compound  symmetry  case  theory  remark  result
m-hafnium dioxide  -  In–Zr complex (In_Hf–Zr_Hf), charge -1, atom: In with 7 O at 2.10 to 2.39 Å, part of the defect  r²SCAN  -  Bader charge of In (ground state) 2.01 e
clean (110)-oriented InP surface  -  surface In atom (bonded to 3 P, and to O of the adsorbate; 0.5 Å below the adsorbate-free surface's top heavy atom) beside intact adsorbed RuO4, coverage 0.68 per nm²  r²SCAN on r²SCAN+rVV10 geometries  partly dissociated, with a bond stretched by over 18%; at best metastable, as a reacted form is lower  Bader charge of In (ground state) 1.03 e; Bader charge of In (with the core hole, counting its charge) 1.17 e
hexagonal molybdenum monophosphide (MoP)  P-6m2, hexagonal  vacancy-mediated migration of In, on Mo's site, paired with a vacancy of Mo  r²SCAN  a structure wasn't relaxed in its final electronic state  Bader charge of In (at the transition state) 0.98 e; magnetic moment of In (at the transition state) 0.01 μB; relaxation volume (at the transition state) 14.7 Å³; shortest In-P distance (at the transition state) 2.57 Å; shortest In-Mo distance (at the transition state) 3.13 Å
CuAu-type In0.5Ga0.5As  -  Te–Zn complex (Te_As–Zn_Ga), In and Ga in alternate (001) planes (the real alloy is mostly random), charge 0  r²SCAN  -  Bader charge of In (one atom 4.4 Å from the defect's centre) 0.71 e; Bader charge of In (mean over 2 atoms 5.1 Å from the defect's centre) 0.70 e; Bader charge of Ga (one atom 5.2 Å from the defect's centre) 0.68 e